First-principles data

formula & symmetry & case & functional & remark & result & measured \\
\hline
VMoAs2 & P-3m1 & - & PBEsol & - & N(E) within ~0.2 eV of EF 0.563 states/eV per atom; average vF 3.416 10⁵ m/s; Hill-averaged shear modulus GH 118.2 GPa; Young's modulus (Voigt–Reuss–Hill average) 291.2 GPa; elastic stiffness constant C11 263.0 GPa; elastic stiffness constant C12 96.57 GPa & - \\
FeCo2Mg4 & I4/mmm, #139 & - & PBEsol & - & N(E) within ~0.2 eV of EF 1.183 states/eV per atom; electron spin polarization in an energy window around EF -58.98 %; Hill-averaged shear modulus GH 30.27 GPa; Young's modulus (Voigt–Reuss–Hill average) 78.33 GPa; elastic stiffness constant C11 90.57 GPa; elastic stiffness constant C12 59.11 GPa & - \\
SrCuZn2Ga & Imm2, #44 & - & OFR2 & - & N(E) within ~0.2 eV of EF 0.492 states/eV per atom & - \\
SnPb3C2Ge2 & Pmm2, #25 & - & r2SCAN & - & N(E) within ~0.2 eV of EF 0.252 states/eV per atom & - \\
Fe3Ga & Immm, #71 & - & SCAN & - & N(E) within ~0.2 eV of EF 0.490 states/eV per atom; average vF 4.546 10⁵ m/s; electron spin polarization in an energy window around EF -34.65 %; max. atomic spin moment ms 2.634 μ_B & Fe3Ga (Fm-3m): ordered moment = 1.5 μB (for Fe, 298 K, site A) \\
ScZnGaSi & Pmmm & on the lattice of ScZnGaAl & WC+SOC & - & N(E) within ~0.2 eV of EF 0.444 states/eV per atom & - \\
ordered NbAs0.25P0.75 & C2, #5 & -1.5% biaxial strain in the (001) plane & HSE06 & - & N(E) within ~0.2 eV of EF 0.075 states/eV per atom; strain energy 10.79 meV atom⁻¹; average in-plane stress (tensile positive) -7.466 GPa & - \\
LaRh2Zn3 & P6/mmm & - & r2SCAN & - & N(E) within ~0.2 eV of EF 0.484 states/eV per atom & - \\
Sn2ZrS4Te2 & P3m1 & - & vdW-DF3-opt2 & - & N(E) within ~0.2 eV of EF 0.248 states/eV per atom & - \\
InB4P5 & R3m, #160 & - & SOGGA & - & N(E) within ~0.2 eV of EF 0.151 states/eV per atom & - \\
hexagonal close-packed titanium & - & -2.4% biaxial strain in the (10-10) plane & TM & - & N(E) within ~0.2 eV of EF 1.093 states/eV per atom; average vF 2.826 10⁵ m/s; strain energy 15.22 meV atom⁻¹; average in-plane stress (tensile positive) -4.787 GPa & - \\
MgZr & P-3m1, #164 & - & LAK & - & N(E) within ~0.2 eV of EF 0.597 states/eV per atom & - \\
Zr2NbMoN4 & Pmm2, #25 & - & AM05 & - & N(E) within ~0.2 eV of EF 0.440 states/eV per atom & - \\
RhNiIn2 & Fm-3m & - & HSE06 & - & N(E) within ~0.2 eV of EF 0.450 states/eV per atom; average vF 7.704 10⁵ m/s & - \\
Fe5Sn & Cmmm & on the lattice of Fe5Ge & HSE06 & - & N(E) within ~0.2 eV of EF 0.342 states/eV per atom; electron spin polarization in an energy window around EF -26.61 %; max. atomic spin moment ms 3.054 μ_B & - \\
LaCu2Ga3 & P6/mmm, #191 & +1.6% biaxial strain in the (10-10) plane, other dimensions held & r2SCAN & - & N(E) within ~0.2 eV of EF 0.287 states/eV per atom; strain energy 6.199 meV atom⁻¹; average in-plane stress (tensile positive) 3.408 GPa & - \\
CdHg2STe2 & C222, #21 & - & HSE06 & - & N(E) within ~0.2 eV of EF 0.014 states/eV per atom & - \\
LaZr2Ir2 & I4/mmm, #139 & at 2 GPa & optB88-vdW & - & N(E) within ~0.2 eV of EF 0.750 states/eV per atom & - \\
L12 FePt3 & Pm-3m & - & TPSS & not the ground state & N(E) within ~0.2 eV of EF 1.022 states/eV per atom; average vF 3.413 10⁵ m/s; electron spin polarization in an energy window around EF -35.67 %; max. atomic spin moment ms 3.267 μ_B & ordered moment = 3.3 μB (Cu3Au type, for Fe, 0 K, saturation moment) \\
Ag2NiAl3 & P4/mmm, #123 & - & HSE06 & - & N(E) within ~0.2 eV of EF 0.203 states/eV per atom & - \\
Heusler MnNi2Sb & - & - & r2SCAN & - & N(E) within ~0.2 eV of EF 0.493 states/eV per atom; average vF 4.814 10⁵ m/s; electron spin polarization in an energy window around EF -16.22 %; max. atomic spin moment ms 3.960 μ_B & - \\
NbPt & P4/mmm, #123 & - & vdW-DF3-opt2 & - & N(E) within ~0.2 eV of EF 0.608 states/eV per atom; average vF 6.150 10⁵ m/s & - \\
HgCd2Sn2Te5 & Imm2, #44 & on the lattice of HgPb2Sn2Te5 & r2SCAN & - & N(E) within ~0.2 eV of EF 0.272 states/eV per atom & - \\
Zr3S2SeTe3 & R3, #146 & - & optB86b-vdW & - & N(E) within ~0.2 eV of EF 0.221 states/eV per atom & - \\